Simulation summary

| compound | symmetry | system | functional | remark | formation energy [eV per atom] |
|---|---|---|---|---|---|
| InGaN2 | I-42d | - | PET-OMAD-S (machine-learned potential) | - | -0.29 |
| Al8CoPtRh4Ru2 | I4mm, #107 | - | r2SCAN | doubtful: it includes the strain energy of another functional's geometry | -1.00 |
| ordered Bi2Te0.5S2.5 | - | 2D sheet | PET-MAD-S 1.6+D3(BJ) (machine-learned potential) | - | -0.36 |
| HfTa2C3 | P2/m | - | LAK | doubtful: it includes the strain energy of another functional's geometry | -0.83 |
| ErTaO4 | I-4m2 | - | SevenNet-l3i5 (machine-learned potential) | - | -3.23 |
| Janus PtSSe | P3m1, #156 | - | SevenNet-0 (machine-learned potential) | doubtful: it includes the strain energy of another functional's geometry | -0.31 |
| ordered CsBr0.5Cl0.5 | R-3m, #166 | - | MACE-MPA-0 (machine-learned potential) | - | -1.99 |
| Ta2WS6 | Cm | - | MS2 | doubtful: it includes the strain energy of another functional's geometry | -1.00 |
| ordered Sn0.25Ge0.75O2 | C2/m, #12 | - | PBEsol | - | -1.76 |
| PdAu2Cu5 | P4/mmm | - | r2SCAN | - | -0.08 |
| PtS2Se2Sn | P2/m, #10 | - | LDA | doubtful: it includes the strain energy of another functional's geometry | -0.47 |
| Tl2SrPbI6 | C2/m | - | r2SCAN | - | -1.27 |